First-principles data

- a-GaZnO (Ga:Zn = 2:1), H atom (of a hydroxyl; nearest O at 1.008 and 1.65 Å; its O has Ga at 2.00 Å (which has 4 O), Zn at 2.01 Å (4 O), Ga at 2.19 Å (3 O)) at interstitial H (charge -1; as a hydroxyl; nearest metals Ga at 2.5 Å, Zn at 2.5 Å, Ga at 2.5 Å, Ga at 2.7 Å and Ga at 2.8 Å): DFT (r2SCAN) (remark: such values missed their lab check, which had only other elements; a learned potential made the glass; metals trap two of the electrons) quadrupole coupling C_Q of ²H 0.176 MHz, field-gradient asymmetry η 0.09